Computed values

r2SCAN with HSE06 band edges predicts that Li on Mg's site in SrMgP3O2N5 in P21/c (remark: further charges may be stable) has a no-phonon line energy for electron trapping by the defect in charge state 0 of 4.63 eV, a Franck-Condon shift dFC for capture of an electron by a center of charge 0 of 0.81 eV, an average phonon energy for electron capture in charge state 0 of 99 meV, a S (Huang–Rhys, lower bound) for e⁻ capture at q = 0 of 8.2, a classical electron capture barrier for charge state 0 of 4.51 eV and a vertical emission energy for radiative electron capture by the 0 state of 3.82 eV.

r2SCAN with HSE06 band edges gives an As_C center in monoclinic tetraboron carbide in Cm (site 2a: 0.2 0 0.99) a zero-phonon line for hole capture in charge state -1 of 2.90 eV, a Franck–Condon shift for hole capture at charge -1 of 0.62 eV, a mean phonon energy of the q → q + 1 hole-capture transition with q = -1 of 69 meV, a lower bound on the Huang–Rhys factor S for hole capture in charge state -1 of 8.9, a classical barrier ΔEb for non-radiative hole capture in the -1 charge state of 2.10 eV and a luminescence band maximum for radiative capture of a hole by the defect with charge -1 of 2.28 eV.

r2SCAN+rVV10 with HSE06 band edges gives substitutional vanadium on the Cu site in chalcopyrite copper aluminum telluride a zero-phonon line for hole capture in charge state 0 of 1.23 eV, a Franck–Condon shift for hole capture at charge 0 of 0.12 eV, a luminescence band maximum for radiative capture of a hole by the defect with charge 0 of 1.12 eV and a PL FWHM (300 K, hole capture, initial charge 0) of 0.18 eV.

r2SCAN+rVV10 with HSE06 band edges predicts that a Mg_Li center in rhombohedral lithium hexachloroniobate in R3̄ (remark: further charges may be stable; The perfect crystal gains by a distortion that a defect or a carrier set off in another calculation, so it is probably unstable at 0 K, and these numbers are for the undistorted form) has a zero-phonon line for hole capture in charge state 0 of 2.62 eV, a Franck–Condon shift for hole capture at charge 0 of 0.49 eV, a mean phonon energy of the q → q + 1 hole-capture transition with q = 0 of 42 meV, a lower bound on the Huang–Rhys factor S for hole capture in charge state 0 of 11.7, a classical barrier ΔEb for non-radiative hole capture in the 0 charge state of 2.34 eV and a luminescence band maximum for radiative capture of a hole by the defect with charge 0 of 2.13 eV.